With DFT-PBEsol, we obtain for Pb5SSe3Te (#160) (remark: doubtful: the gap is so narrow that the bands may be inverted) a CBM effective mass of 0.11 m_0.
With HISS, we obtain for ZnS (P3m1) (+2.4% biaxial strain in the (0001) plane) a calculated minimum direct band gap of 3.703 eV. When unstrained ZnS (sphalerite, F-43m) is measured, the band gap is 3.6 eV.
Calculations on Cd3Zn3S4Se2 (#156) with DFT (r2SCAN) yield a CBM effective mass of 0.15 m_0.
With r2SCAN+D3(BJ), we obtain for BrCl (#63) an atomic volume of 29.0 A^3/atom.
With hybrid DFT (HSE06), we obtain for V4Mo2N3 (#5) a θD from the mean sound velocity of 669.8 K.
With MS-PBEl, we obtain for BaMg2Au (#160) a density of states N(E) averaged over approximately EF ± 0.2 eV of 0.629 states/eV per atom and a Fermi-surface average of vF of 5.034 10⁵ m/s.
With DFT (r2SCAN), we obtain for Mg2Sc2Cu (I4/mmm) (-1.5% uniaxial strain along [100]) a calculated band gap of 0.00 eV.
Calculations on RhNi2Zn3 (#123) with DFT (r2SCAN) yield a density of states N(E) averaged over approximately EF ± 0.2 eV of 0.341 states/eV per atom, an isotropically averaged Drude plasma energy of 4.808 eV, a ħω_p,ab of 5.060 eV, a bare c-axis plasma frequency ωp,c of 4.261 eV, a product of resistivity and electron mean free path, averaged over directions of 13.06 10⁻¹⁶ Ω m² and an ab-plane ρ × λ of 10.98 10⁻¹⁶ Ω m².